We ran DFT-PBEsol on a single Rh adatom on Si(100)-(2×1), with one OH and one H on each dimer, and every OH on the same side of the row (including reactions with the surface) (remark: the same calculation in r2SCAN+rVV10 missed its lab check; may include a change of the surface itself; an atom lies within the surface; it reacts with the surface, and a lower structure may well be missing) and found that its energy gain on adsorption of an isolated atom, E(slab) + E(free atom) − E(adatom/slab) is 6.13 eV.
When a single Rh adatom on W(110) (unreacted with the surface) is calculated with r2SCAN+rVV10 (remark: this method missed its lab check), the energy gain on adsorption of an isolated atom, E(slab) + E(free atom) − E(adatom/slab) is 6.32 eV.
When a single Co adatom on clean RuO2(110) (no reaction with the surface) is calculated with r2SCAN+rVV10 (remark: this method missed its lab check; the slab's magnetism may be an artefact), the energy gain on adsorption of an isolated atom, E(slab) + E(free atom) − E(adatom/slab) is 3.66 eV.
We ran HSE06+D3(BJ)//r2SCAN+rVV10 on a single Au adatom on clean Ge(100)-p(2×2) with buckled dimers (no reaction with the surface) (remark: the same calculation in r2SCAN+rVV10 missed its lab check; may include a change of the surface itself) and found that its energy gain on adsorption of an isolated atom, E(slab) + E(free atom) − E(adatom/slab) is 2.79 eV.
We ran DFT-PBEsol on a single Mo adatom on Al(111) (unreacted with the surface) (remark: the same calculation in r2SCAN+rVV10 missed its lab check) and found that its energy gain on adsorption of an isolated atom, E(slab) + E(free atom) − E(adatom/slab) is 3.65 eV.
We ran r2SCAN+rVV10 on a single Sn adatom on clean MgO(100) (no reaction with the surface) (remark: this method missed its lab check) and found that its energy gain on adsorption of an isolated atom, E(slab) + E(free atom) − E(adatom/slab) is 1.52 eV.
We ran r2SCAN+rVV10 on a single Bi adatom on bare monoclinic HfO2(-111) (unreacted with the surface) (remark: this method missed its lab check) and found that its energy gain on adsorption of an isolated atom, E(slab) + E(free atom) − E(adatom/slab) is 0.96 eV.
We ran RPBE on a single Bi adatom on Cu(100) (unreacted with the surface) (remark: the same calculation in r2SCAN+rVV10 missed its lab check) and found that its energy gain on adsorption of an isolated atom, E(slab) + E(free atom) − E(adatom/slab) is 2.67 eV.
We ran HSE06+D3(BJ)//r2SCAN+rVV10 on a lone tungsten adatom on monolayer MoTe2 (no reaction with the surface) (remark: the same calculation in r2SCAN+rVV10 missed its lab check; an atom lies within the surface; rests on an intact structure that is metastable against reacting with the surface) and found that its energy gain on adsorption of an isolated atom, E(slab) + E(free atom) − E(adatom/slab) is 5.61 eV.
We ran rev-vdW-DF2 on a single Ti adatom on a free monolayer of MoS2, with one top S in 16 missing (unreacted with the surface) (remark: the same calculation in r2SCAN+rVV10 missed its lab check) and found that its energy gain on adsorption of an isolated atom, E(slab) + E(free atom) − E(adatom/slab) is 5.55 eV.
When a single Ru adatom on clean InP(110) (including reactions with the surface) is calculated with rev-vdW-DF2 (remark: the same calculation in r2SCAN+rVV10 missed its lab check; an atom lies within the surface; it reacts with the surface, and a lower structure may well be missing), the energy gain on adsorption of an isolated atom, E(slab) + E(free atom) − E(adatom/slab) is 4.93 eV.
We ran rev-vdW-DF2 on a lone manganese adatom on monolayer WSe2 (no reaction with the surface) (remark: the same calculation in r2SCAN+rVV10 missed its lab check) and found that its energy gain on adsorption of an isolated atom, E(slab) + E(free atom) − E(adatom/slab) is 0.45 eV.
When a Mo adatom on Pt(111) (no reaction with the surface) is calculated with r2SCAN+rVV10 (remark: this method missed its lab check; the program warned about an electronic state), the energy gain on adsorption of an isolated atom, E(slab) + E(free atom) − E(adatom/slab) is 4.50 eV.
We ran HSE06+D3(BJ)//r2SCAN+rVV10 on one nickel atom adsorbed on the bare (0001) face of β-phase Si3N4 (no reaction with the surface) (remark: the same calculation in r2SCAN+rVV10 missed its lab check; the surface is metastable, as it has a lower form) and found that its energy gain on adsorption of an isolated atom, E(slab) + E(free atom) − E(adatom/slab) is 3.96 eV.
When Zn/TiN(111) (Ti-terminated, clean), single adatom (no reaction with the surface) is calculated with DFT-PBEsol (remark: the same calculation in r2SCAN+rVV10 missed its lab check; the slab's magnetism may be an artefact), the energy gain on adsorption of an isolated atom, E(slab) + E(free atom) − E(adatom/slab) is 1.88 eV.
We ran r2SCAN+rVV10 on a lone cobalt adatom on monolayer WS2 (no reaction with the surface) (remark: this method missed its lab check) and found that its energy gain on adsorption of an isolated atom, E(slab) + E(free atom) − E(adatom/slab) is 2.14 eV.
When one nickel atom adsorbed on the bare (001) face of β-phase Mo2N (no reaction with the surface) is calculated with r2SCAN+rVV10 (remark: this method missed its lab check; the slab's magnetism may be an artefact), the energy gain on adsorption of an isolated atom, E(slab) + E(free atom) − E(adatom/slab) is 4.05 eV.
When an isolated Bi adatom on clean Ta-terminated θ-TaN(0001) (no reaction with the surface) is calculated with RPBE (remark: the same calculation in r2SCAN+rVV10 missed its lab check), the energy gain on adsorption of an isolated atom, E(slab) + E(free atom) − E(adatom/slab) is 4.06 eV.
We ran HSE06+D3(BJ)//r2SCAN+rVV10 on a single Rh adatom on bare bixbyite In2O3(111) (including reactions with the surface) (remark: the same calculation in r2SCAN+rVV10 missed its lab check; it reacts with the surface, and a lower structure may well be missing) and found that its energy gain on adsorption of an isolated atom, E(slab) + E(free atom) − E(adatom/slab) is 2.42 eV.
When an Ru adatom on Ru(0001) (no reaction with the surface) is calculated with r2SCAN+rVV10 (remark: this method missed its lab check), the energy gain on adsorption of an isolated atom, E(slab) + E(free atom) − E(adatom/slab) is 5.26 eV.
We ran HSE06+D3(BJ)//r2SCAN+rVV10 on a single Ir adatom on 4H-SiC(0001), with one H on each top Si atom (including reactions with the surface) (remark: the same calculation in r2SCAN+rVV10 missed its lab check; it reacts with the surface, and a lower structure may well be missing) and found that its energy gain on adsorption of an isolated atom, E(slab) + E(free atom) − E(adatom/slab) is 4.60 eV.
We ran DFT-PBEsol on a single Cu adatom on clean TaC(100) (no reaction with the surface) (remark: the same calculation in r2SCAN+rVV10 missed its lab check) and found that its energy gain on adsorption of an isolated atom, E(slab) + E(free atom) − E(adatom/slab) is 2.61 eV.
We ran rev-vdW-DF2 on a single Cu atom adsorbed on monolayer 1T-HfS2 (no reaction with the surface) (remark: the same calculation in r2SCAN+rVV10 missed its lab check) and found that its energy gain on adsorption of an isolated atom, E(slab) + E(free atom) − E(adatom/slab) is 2.59 eV.
When a single Ir adatom on clean TiC(100) (no reaction with the surface) is calculated with DFT-PBEsol (remark: the same calculation in r2SCAN+rVV10 missed its lab check), the energy gain on adsorption of an isolated atom, E(slab) + E(free atom) − E(adatom/slab) is 5.95 eV.
When a Bi adatom on Ta(110) (no reaction with the surface) is calculated with r2SCAN+rVV10 (remark: this method missed its lab check), the energy gain on adsorption of an isolated atom, E(slab) + E(free atom) − E(adatom/slab) is 4.24 eV.
We ran DFT-PBEsol on a single Ti adatom on clean AlN(10-10) (no reaction with the surface) (remark: the same calculation in r2SCAN+rVV10 missed its lab check) and found that its energy gain on adsorption of an isolated atom, E(slab) + E(free atom) − E(adatom/slab) is 4.36 eV.
We ran HSE06+D3(BJ)//r2SCAN+rVV10 on a single Ti adatom on clean GaN(10-10) (no reaction with the surface) (remark: the same calculation in r2SCAN+rVV10 missed its lab check) and found that its energy gain on adsorption of an isolated atom, E(slab) + E(free atom) − E(adatom/slab) is 4.14 eV.
We ran HSE06+D3(BJ)//r2SCAN+rVV10 on a single Cu atom adsorbed on monolayer 1T-SnS2 (no reaction with the surface) (remark: the same calculation in r2SCAN+rVV10 missed its lab check) and found that its energy gain on adsorption of an isolated atom, E(slab) + E(free atom) − E(adatom/slab) is 2.67 eV.
We ran r2SCAN+rVV10 on a single Rh_ad on clean NiSi(010) (standard Pnma setting, b shorter than a and c) (including reactions with the surface) (remark: this method missed its lab check; it reacts with the surface, and a lower structure may well be missing; the thin slab distorts; the surface is metastable, as it has a lower form) and found that its energy gain on adsorption of an isolated atom, E(slab) + E(free atom) − E(adatom/slab) is 6.84 eV.
When a Cu adatom on Rh(111) (no reaction with the surface) is calculated with RPBE (remark: the same calculation in r2SCAN+rVV10 missed its lab check), the energy gain on adsorption of an isolated atom, E(slab) + E(free atom) − E(adatom/slab) is 2.58 eV.
When a single Al adatom on Ag(111) (unreacted with the surface) is calculated with RPBE (remark: the same calculation in r2SCAN+rVV10 missed its lab check), the energy gain on adsorption of an isolated atom, E(slab) + E(free atom) − E(adatom/slab) is 2.03 eV.
When a single Cu adatom on bare Si0.5Ge0.5(100), with buckled dimers (p(2×2)) (no reaction with the surface) is calculated with r2SCAN+rVV10 (remark: this method missed its lab check), the energy gain on adsorption of an isolated atom, E(slab) + E(free atom) − E(adatom/slab) is 3.08 eV.